1. gaseous VOF2, name: difluorooxovanadium: ωB97X-D3(BJ) d(V–O) 1.552 Å, centre-to-ligand V–F distance 1.756 Å, F–V–F angle 124 °, angle subtended at V by F and O 118 °
2. dissociative attachment of a free electron to HfCl2(OH)2 (gas phase, products HfCl(OH)2⁻ and Cl): CCSD(T)//ωB97X-D3(BJ) (remark: not checked against measurements) E_th (thermochemical, 0 K) 4.44 eV
3. GaCl on the bare copper (111) surface, associative (non-dissociative) adsorption at 1.14 nm⁻²: RPBE (remark: the same calculation in r2SCAN+rVV10 missed its lab check) E_ads (negative for stable adsorption) -0.95 eV
4. gas-phase electron-impact dissociative ionization CF2ClCF2Cl + e⁻ → Cl⁺ + CF2ClCF2 + 2e⁻, parent molecule: 1,2-dichlorotetrafluoroethane: ωB97M-V//ωB97X-D3(BJ) E_th (thermochemical, 0 K) 16.60 eV
5. amorphous Si3N4 with 4.3 NH2 and 4.3 NH per nm², reaction [C2H2N3]* + MoCl5 → Cl* + [C2H2N3]MoCl4 at a full inhibitor layer of 1,2,4-triazole (bound by triazole + NH2* → C2H2N3* + NH3; 3.4 per nm²), less one molecule per cell,, 1.16 nm² cell, gas at 10 Pa: transition-state theory on r²SCAN+rVV10 (remark: not checked against measurements; its edge-sharing tetrahedra may be unusually reactive; one patch of a glass that a learned potential made; the slab has a lower form; with estimated vibrations) log10(net TOF / s⁻¹) at 250 °C, without competing reactions -6.8, log10(net TOF / s⁻¹) at 400 °C, without competing reactions -4.5, log10(net TOF / s⁻¹) at 550 °C, without competing reactions -3.9
6. zinc blende indium monophosphide (space group F-43m), Ga(P), overall spin moment 3 μB when the defect charge is +1, 2 μB when it is 0: DD-r²SCAN (remark: the same atoms are lower as another defect; the spin is unsure; such barriers missed their lab check, and real ones can be far lower) Marcus barrier for electron capture in charge state +1 0.50 eV, classical hole-capture energy barrier from the crossing of the configuration-coordinate curves, initial charge 0 0.06 eV, E_b (Marcus), hole capture, q = 0 0.03 eV
7. gas-phase dissociation ZrMe2⁻ → ZrMe⁻ + CH3: ωB97M-V//ωB97X-D3(BJ) (remark: not checked against measurements) ΔE_diss(0 K) 3.02 eV
8. Cl-atom loss on electron ionization of gaseous GeClBr3 (products: GeBr3⁺ + Cl + 2 e⁻): ωB97M-V//ωB97X-D3(BJ) (remark: not checked against measurements) E_th (thermochemical, 0 K) 11.77 eV
9. polar dissociation of an isolated MoCl3 molecule to MoCl2⁺ and Cl⁻ by electron impact: r²SCAN-D4//ωB97X-D3(BJ) (remark: not checked against measurements) E_th (thermochemical, 0 K) 9.00 eV
10. deprotonation of aqueous [Ru(NH2OH)2(H2O)4]³⁺ to give [Ru(NH2OH)2(OH)(H2O)3]²⁺ and H⁺, ligand, in any protonation state: hydroxylamine: ωB97M-V/C-PCM//B3LYP-D4 with no outer waters and a literature proton hydration energy (remark: the same calculation in ωB97M-V/SMD missed its lab check) acidity constant pK_a at 25 °C -11.6
11. methylated amorphous SiO2 (a model of SiOCH), with 2.8 Si-CH3 and 1.4 OH per nm², tricarbonyl(2,3-dimethylbutadiene)ruthenium adsorbed on a full inhibitor layer of bis(dimethylamino)dimethylsilane (bound by SiMe2(NMe2)2 + H* → SiC4H12N* + C2H7N; 0.7 per nm²), 1.45 nm² cell: optB88-vdW//r²SCAN+rVV10 (remark: not checked against measurements; one patch of a glass that a learned potential made; the slab may have a lower form) E_ads of the molecule (negative = bound) -0.83 eV
12. m-HfO2(001) on a-SiO2, Hf atom (bonded to 6 O at 1.95 to 2.27 Å; 2.3 Å from the defect's centre; 1.4 Å into the monoclinic HfO2 from the interface) at an O vacancy (charge +2; 1.5 Å into the monoclinic HfO2 from the interface) in a stack: r²SCAN ΔSCF on HSE06 geometries (remark: atoms' shifts narrowly missed their lab check; one small model of the interface; the frozen core made Hf's shifts 21% too large in test molecules) ΔBE (Hf 4f, same atom, with defect minus without) 0.86 eV
13. O-on-Se substitutional defect in unsupported monolayer 2H-WSe2 subjected to 2% equibiaxial compression: HSE favored charge state with the Fermi energy at the gap centre 0.00 e, sole stable charge state 0.00 e
14. C at the Σ7 (321)[-111] symmetric tilt grain boundary in bcc W, 0.94 nm² per solute atom: r²SCAN (remark: not checked against measurements) energy change on moving the solute from an interstitial site in bulk W to its most stable site on either fracture surface -2.18 eV
15. molybdenum monophosphide (space group P-6m2), shear displacement of 1/3[2-1-10] across the (01-10) slip plane: r²SCAN (remark: not checked against measurements) unstable stacking fault energy γ_usf with relaxation only normal to the slip plane 2057 mJ/m², fraction of the full slip at which the generalized stacking fault energy peaks, relaxed only along the normal 0.5, peak restoring shear stress from the GSFE curve, normal-only relaxation 19.36 GPa
16. cubic indium sesquioxide, Mn(In), charge 0, spin 2, on the In site with 6 O at a mean 2.19 Å, about C2 symmetry, nucleus: Mn with 6 O at 1.93 to 2.30 Å, part of the defect and with the most spin: r²SCAN on HSE06 geometries Voronoi spin population of the atom 3.823 electrons